Calculated properties

* free-standing (112) slab of tetragonal (P42/nmc) Hf₀.₅Zr₀.₅O₂ with 8 cation layers, indexed using lattice parameters 3.6, 3.6 and 5.2 Å, alternating planes of hafnium and zirconium, uptake of 5 H₂O per 37 Å² cell on each face: r²SCAN on r²SCAN+rVV10 geometries (remark: not checked against measurements; it may have no barrier to the lower form; only metastable) E_rel w.r.t. monoclinic P21/c bulk and H₂O(g) at 0 K -121.6 meV per cation
* nonpolar o-phase (Pbcn) HfO₂ (111) film with 5 layers of metal ions and vacuum on both sides, reference cell for hkl: 4.9 × 5.7 × 5.2 Å, adsorbate loading per face: 2 H₂O per 48 Å²: PBEsol on r²SCAN+rVV10 geometries (remark: not checked against measurements; it may have no barrier to the lower form; only metastable) E_rel w.r.t. monoclinic P21/c bulk and H₂O(g) at 0 K 179.0 meV per cation